Calculated properties

tetragonal La2Pd3CuSi4 (P-4m2)
functional: rMS-RPBEl
remark: doubtful: it includes the strain energy of another functional's geometry
E_f: -0.84 eV atom⁻¹

tetragonal MgZr3Pt2 (P4/mmm)
functional: GGA-PBEsol
E_f: -0.62 eV atom⁻¹